Calculated properties

Calculations on the reaction CCHCHCHCC* + O* → CCHCCHCC* + OH* on Ru(10-15) with harmonic transition-state theory on rev-vdW-DF2 (remark: this method missed its lab check on barriers; the barrier may be too low, as DFT didn't follow the whole path; the barrier may be far too high, as the path may not begin at the reactant's lowest pose) yield a lg(k_f/s⁻¹) at 200 °C, site-normalised, unit coverages of -10.2, a lg(k_f/s⁻¹) at 300 °C, site-normalised, unit coverages of -6.1, a lg(k_f/s⁻¹) at 400 °C, site-normalised, unit coverages of -3.1 and a log10 of the reverse reaction rate per site in s⁻¹ at unit coverages and 300 °C of 0.9.

Calculations on *SiHCl → *SiCl + *H over W(110) with harmonic transition-state theory on optB88-vdW//rev-vdW-DF2 (remark: the same calculation in rev-vdW-DF2 missed its lab check on barriers) yield a log10(k_1/s⁻¹), forward step, T = 200 °C of 13.0, a log10(k_1/s⁻¹), forward step, T = 300 °C of 13.0, a log10(k_1/s⁻¹), forward step, T = 400 °C of 13.0 and a log10 of the reverse reaction rate per site in s⁻¹ at unit coverages and 300 °C of 9.0.

Calculations on the reaction Ni(iPr-amd)2* → Ni(iPr-amd)* + iPr-amd* on Si-terminated NiSi2(111) (iPr-amd: N,N'-diisopropylacetamidinate) with harmonic transition-state theory on r2SCAN+rVV10//rev-vdW-DF2 (remark: the same calculation in rev-vdW-DF2 missed its lab check on barriers; the path may rise further; only an estimate, as no saddle converged) yield a log10(k_1/s⁻¹), forward step, T = 200 °C of -6.9, a log10(k_1/s⁻¹), forward step, T = 300 °C of -3.4, a log10(k_1/s⁻¹), forward step, T = 400 °C of -0.9, a log10 of the reverse reaction rate per site in s⁻¹ at unit coverages and 300 °C of -21.5 and a log10 of the reaction probability per incident gas molecule at 300 °C of 0.0.

Calculations on the conversion of adsorbed CH₂C(O)CHC(C)O and adsorbed oxygen into adsorbed CH₂C(O)CC(C)O and adsorbed OH on Mo(321) with harmonic transition-state theory on r2SCAN+rVV10//rev-vdW-DF2 (remark: the same calculation in rev-vdW-DF2 missed its lab check on barriers) yield a lg(k_f/s⁻¹) at 200 °C, site-normalised, unit coverages of -4.0, a lg(k_f/s⁻¹) at 300 °C, site-normalised, unit coverages of -0.9, a lg(k_f/s⁻¹) at 400 °C, site-normalised, unit coverages of 1.2 and a log10 of the reverse reaction rate per site in s⁻¹ at unit coverages and 300 °C of 5.0.

Calculations on the reaction Mo((CH3)3CN)2N* → Mo((CH3)3CN)2* + N* on Mo/N-terminated β-Mo2N(001) with harmonic transition-state theory on optB88-vdW//rev-vdW-DF2 (remark: the same calculation in rev-vdW-DF2 missed its lab check on barriers; the program warned about an electronic state) yield a log10(k_1/s⁻¹), forward step, T = 200 °C of 7.2, a log10(k_1/s⁻¹), forward step, T = 300 °C of 8.3, a log10(k_1/s⁻¹), forward step, T = 400 °C of 9.1 and a log10 of the reverse reaction rate per site in s⁻¹ at unit coverages and 300 °C of 1.9.

With harmonic transition-state theory on optB88-vdW//rev-vdW-DF2, we obtain for the reaction chd* → cyclo[CH2CHCHCHCHCH]* + H* on Al-terminated γ-TiAl(110) (chd: 1,3-cyclohexadiene) (remark: the same calculation in rev-vdW-DF2 missed its lab check on barriers) a log10(k_1/s⁻¹), forward step, T = 200 °C of 5.2, a log10(k_1/s⁻¹), forward step, T = 300 °C of 6.4, a log10(k_1/s⁻¹), forward step, T = 400 °C of 7.3, a log10 of the reverse reaction rate per site in s⁻¹ at unit coverages and 300 °C of 3.8 and a log10 of the reaction probability per incident gas molecule at 300 °C of -3.9.

With harmonic transition-state theory on rev-vdW-DF2, we obtain for the reaction SiCl2N(CH3)2* → SiClN(CH3)2* + Cl* on Si-terminated NbSi2(10-12) (remark: this method missed its lab check on barriers) a log10(k_1/s⁻¹), forward step, T = 200 °C of 7.8, a log10(k_1/s⁻¹), forward step, T = 300 °C of 8.7, a log10(k_1/s⁻¹), forward step, T = 400 °C of 9.3 and a log10 of the reverse reaction rate per site in s⁻¹ at unit coverages and 300 °C of 5.5.

With harmonic transition-state theory on optB88-vdW//rev-vdW-DF2, we obtain for the reaction CuI* → Cu* + I* on Al-terminated θ-CuAl2(001) precovered with 10.9 Al per nm² (1.46 nm² cell) (remark: the same calculation in rev-vdW-DF2 missed its lab check on clean surfaces' barriers; an adsorbed state may be short-lived; it may split as it lands; the saddle has no imaginary mode on a rigid slab) a log10(k_1/s⁻¹), forward step, T = 200 °C of 10.2, a log10(k_1/s⁻¹), forward step, T = 300 °C of 10.6 and a log10(k_1/s⁻¹), forward step, T = 400 °C of 10.8.

With harmonic transition-state theory on optB88-vdW//rev-vdW-DF2, we obtain for loss of one Br atom from adsorbed SiBr₃Cl to the surface, forming SiBr₂Cl* and Br*, on Si-terminated TiSi₂ (C54) (111) (remark: the same calculation in rev-vdW-DF2 missed its lab check on barriers) a log10(k_1/s⁻¹), forward step, T = 200 °C of 8.4, a log10(k_1/s⁻¹), forward step, T = 300 °C of 9.2, a log10(k_1/s⁻¹), forward step, T = 400 °C of 9.7, a log10 of the reverse reaction rate per site in s⁻¹ at unit coverages and 300 °C of 0.6 and a log10 of the reaction probability per incident gas molecule at 300 °C of -3.0.

Calculations on the reaction Mo(N(CH3)2)2* → Mo(N(CH3)2)* + N(CH3)2* on Si-terminated hexagonal MoSi2(10-11) with harmonic transition-state theory on optB88-vdW//rev-vdW-DF2 (remark: the same calculation in rev-vdW-DF2 missed its lab check on barriers; only an estimate, as no saddle converged) yield a log10(k_1/s⁻¹), forward step, T = 200 °C of 8.6, a log10(k_1/s⁻¹), forward step, T = 300 °C of 9.4, a log10(k_1/s⁻¹), forward step, T = 400 °C of 9.9 and a log10 of the reverse reaction rate per site in s⁻¹ at unit coverages and 300 °C of 7.1.

Calculations on the conversion of adsorbed CH₂CHCH and adsorbed oxygen into adsorbed CH₂CHC and adsorbed OH on Rh(111) with harmonic transition-state theory on r2SCAN+rVV10//rev-vdW-DF2 (remark: the same calculation in rev-vdW-DF2 missed its lab check on barriers; the slab's lower magnetic state isn't used) yield a lg(k_f/s⁻¹) at 200 °C, site-normalised, unit coverages of 0.4, a lg(k_f/s⁻¹) at 300 °C, site-normalised, unit coverages of 2.6, a lg(k_f/s⁻¹) at 400 °C, site-normalised, unit coverages of 4.2 and a log10 of the reverse reaction rate per site in s⁻¹ at unit coverages and 300 °C of 2.4.

Calculations on the reaction Ta(NH3)Cl4* → Ta(NH3)Cl3* + Cl* on N-terminated ε-TaN(10-11) with harmonic transition-state theory on rev-vdW-DF2 (remark: this method missed its lab check on barriers; the saddle is mainly another motion than the bond's breaking) yield a log10(k_1/s⁻¹), forward step, T = 200 °C of 11.3, a log10(k_1/s⁻¹), forward step, T = 300 °C of 11.6, a log10(k_1/s⁻¹), forward step, T = 400 °C of 11.8 and a log10 of the reverse reaction rate per site in s⁻¹ at unit coverages and 300 °C of 1.4.

With harmonic transition-state theory on optB88-vdW//rev-vdW-DF2, we obtain for the reaction Hacac* → acac* + H* on Ru/Si-terminated CsCl-type RuSi(110) (Hacac: acetylacetone (enol), acac: acetylacetonate) (remark: the same calculation in rev-vdW-DF2 missed its lab check on barriers) a log10(k_1/s⁻¹), forward step, T = 200 °C of 9.6, a log10(k_1/s⁻¹), forward step, T = 300 °C of 10.5, a log10(k_1/s⁻¹), forward step, T = 400 °C of 11.2, a log10 of the reverse reaction rate per site in s⁻¹ at unit coverages and 300 °C of 7.4 and a log10 of the reaction probability per incident gas molecule at 300 °C of -1.1.

Calculations on the reaction Co(CH3)Cl* + H* → CoCl* + CH4* on Al/Co-terminated CoAl(110) with harmonic transition-state theory on RPBE//rev-vdW-DF2 (remark: the saddle is only one stage's, and another may be higher; DFT didn't follow the whole path) yield a lg(k_f/s⁻¹) at 200 °C, site-normalised, unit coverages of 9.0, a lg(k_f/s⁻¹) at 300 °C, site-normalised, unit coverages of 9.9 and a lg(k_f/s⁻¹) at 400 °C, site-normalised, unit coverages of 10.5.

With harmonic transition-state theory on r2SCAN+rVV10//rev-vdW-DF2, we obtain for the reaction MoH* + H* → Mo* + H2* on Si-terminated Mo5Si3(110) (remark: the same calculation in rev-vdW-DF2 missed its lab check on barriers; only an estimate, as no saddle converged) a lg(k_f/s⁻¹) at 200 °C, site-normalised, unit coverages of 2.1, a lg(k_f/s⁻¹) at 300 °C, site-normalised, unit coverages of 4.1, a lg(k_f/s⁻¹) at 400 °C, site-normalised, unit coverages of 5.5 and a log10 of the reverse reaction rate per site in s⁻¹ at unit coverages and 300 °C of 11.5.

With harmonic transition-state theory on RPBE//rev-vdW-DF2, we obtain for the reaction TiI* → Ti* + I* on Al-terminated Al3Ti(110) a log10(k_1/s⁻¹), forward step, T = 200 °C of 2.2, a log10(k_1/s⁻¹), forward step, T = 300 °C of 4.0, a log10(k_1/s⁻¹), forward step, T = 400 °C of 5.2 and a log10 of the reverse reaction rate per site in s⁻¹ at unit coverages and 300 °C of 11.6.

Calculations on CH₃N(CH₂)CCHN(CH₂)CH₂* -> CH₃N(CH)CCHN(CH₂)CH₂* + H* on δ-Ni₂Si(100) with Ni termination, in the b < a < c setting with harmonic transition-state theory on rev-vdW-DF2 (remark: this method missed its lab check on barriers) yield a log10(k_1/s⁻¹), forward step, T = 200 °C of 8.5, a log10(k_1/s⁻¹), forward step, T = 300 °C of 9.2, a log10(k_1/s⁻¹), forward step, T = 400 °C of 9.7 and a log10 of the reverse reaction rate per site in s⁻¹ at unit coverages and 300 °C of 9.9.

With harmonic transition-state theory on optB88-vdW//rev-vdW-DF2, we obtain for CH₂NCH* -> CH₂NC* + H* on IrSi(011) with Si termination, in the b < a < c setting (remark: the same calculation in rev-vdW-DF2 missed its lab check on barriers) a log10(k_1/s⁻¹), forward step, T = 200 °C of 5.8, a log10(k_1/s⁻¹), forward step, T = 300 °C of 7.1, a log10(k_1/s⁻¹), forward step, T = 400 °C of 8.0 and a log10 of the reverse reaction rate per site in s⁻¹ at unit coverages and 300 °C of 6.1.

With harmonic transition-state theory on optB88-vdW//rev-vdW-DF2, we obtain for *CH₃C → *CH₂C + *H over Co(0001) (remark: the same calculation in rev-vdW-DF2 missed its lab check on barriers) a log10(k_1/s⁻¹), forward step, T = 200 °C of 5.2, a log10(k_1/s⁻¹), forward step, T = 300 °C of 6.4, a log10(k_1/s⁻¹), forward step, T = 400 °C of 7.2 and a log10 of the reverse reaction rate per site in s⁻¹ at unit coverages and 300 °C of 8.1.

With harmonic transition-state theory on RPBE//rev-vdW-DF2, we obtain for the reaction CoCp(CO)2* → Co(cyclo[CCHCHCHCH])(CO)2* + H* on Si-terminated CoSi2(111) precovered with 16.1 Si per nm² (surface cell area 1.49 nm²) (remark: the barrier may be too high, as the path starts above the reactants' lowest state; the barrier may be too low, as DFT didn't follow the whole path; may be too fast, as any rise to the separated fragments isn't counted; the reactant is unbound in this method, so this means little) a log10(k_1/s⁻¹), forward step, T = 200 °C of 5.2, a log10(k_1/s⁻¹), forward step, T = 300 °C of 6.7 and a log10(k_1/s⁻¹), forward step, T = 400 °C of 7.7.

With harmonic transition-state theory on RPBE//rev-vdW-DF2, we obtain for CH₃CH(CH₂)CH₃(a) → CH₃C(CH₂)CH₃(a) + H(a) on the Al-terminated (110) face of Al₃Ta a log10(k_1/s⁻¹), forward step, T = 200 °C of 3.5, a log10(k_1/s⁻¹), forward step, T = 300 °C of 5.2, a log10(k_1/s⁻¹), forward step, T = 400 °C of 6.4 and a log10 of the reverse reaction rate per site in s⁻¹ at unit coverages and 300 °C of 10.3.

With harmonic transition-state theory on r2SCAN+rVV10//rev-vdW-DF2, we obtain for the dissociation of adsorbed CH₃CCH₂ into adsorbed CH₂CCH₂ and H on the Al/Rh-terminated RhAl(110) surface (remark: the same calculation in rev-vdW-DF2 missed its lab check on barriers) a log10(k_1/s⁻¹), forward step, T = 200 °C of 9.5, a log10(k_1/s⁻¹), forward step, T = 300 °C of 10.1, a log10(k_1/s⁻¹), forward step, T = 400 °C of 10.5 and a log10 of the reverse reaction rate per site in s⁻¹ at unit coverages and 300 °C of 8.1.

With harmonic transition-state theory on RPBE//rev-vdW-DF2, we obtain for SiO* dissociation to O* and Si* on NiSi(111) with mixed Ni/Si termination a log10(k_1/s⁻¹), forward step, T = 200 °C of 0.5, a log10(k_1/s⁻¹), forward step, T = 300 °C of 2.8, a log10(k_1/s⁻¹), forward step, T = 400 °C of 4.4, a log10 of the reverse reaction rate per site in s⁻¹ at unit coverages and 300 °C of 1.7 and a log10 of the reaction probability per incident gas molecule at 300 °C of 0.0.

With harmonic transition-state theory on r2SCAN+rVV10//rev-vdW-DF2, we obtain for the dissociation step *CH₃OH → *CH₃ + *OH on the (110) facet of NiAl terminated by both Al and Ni (remark: the same calculation in rev-vdW-DF2 missed its lab check on barriers; a structure isn't fully relaxed) a log10(k_1/s⁻¹), forward step, T = 200 °C of 2.2, a log10(k_1/s⁻¹), forward step, T = 300 °C of 4.3, a log10(k_1/s⁻¹), forward step, T = 400 °C of 5.8, a log10 of the reverse reaction rate per site in s⁻¹ at unit coverages and 300 °C of -1.6 and a log10 of the reaction probability per incident gas molecule at 300 °C of -4.9.

Calculations on *OSiO → *SiO + *O over Ir(111) with harmonic transition-state theory on optB88-vdW//rev-vdW-DF2 (remark: the same calculation in rev-vdW-DF2 missed its lab check on barriers) yield a log10(k_1/s⁻¹), forward step, T = 200 °C of 3.4, a log10(k_1/s⁻¹), forward step, T = 300 °C of 5.2, a log10(k_1/s⁻¹), forward step, T = 400 °C of 6.5 and a log10 of the reverse reaction rate per site in s⁻¹ at unit coverages and 300 °C of 6.5.

With harmonic transition-state theory on RPBE//rev-vdW-DF2, we obtain for cleavage of hydrogen from surface-bound CH₄, with CH₃ and H both staying adsorbed, on tetragonal WSi₂(112) terminated by silicon a log10(k_1/s⁻¹), forward step, T = 200 °C of -5.1, a log10(k_1/s⁻¹), forward step, T = 300 °C of -2.5, a log10(k_1/s⁻¹), forward step, T = 400 °C of -0.6, a log10 of the reverse reaction rate per site in s⁻¹ at unit coverages and 300 °C of -6.9 and a log10 of the reaction probability per incident gas molecule at 300 °C of -15.6.